1. oxygen vacancy in low-density amorphous InGaZnO4 (4.75 g/cm³), 168-atom supercell, sample 8: HSE06 (relaxed in HSE06) + transition-state theory with r2SCAN prefactors (remark: a learned potential made the glass; not checked against measurements; corrected for the glass's own relaxation; a lower path may be missing) activation energy of diffusion for the defect in the +2 charge state, 100–400 °C 1.57 eV, common logarithm of the pre-exponential diffusion constant D₀ in cm² s⁻¹, charge state +2, 100 to 400 °C -1.9